formula	case	functional	remark	segregation energy from a substitutional site in bulk NiSi (negative if bound) [eV]
Si substitution for Ni at the (110) TB in MnP-type NiSi	on an Ni site 2.7 Å from the boundary plane, one antisite atom per 0.68 nm²	r²SCAN	not checked against measurements	-0.20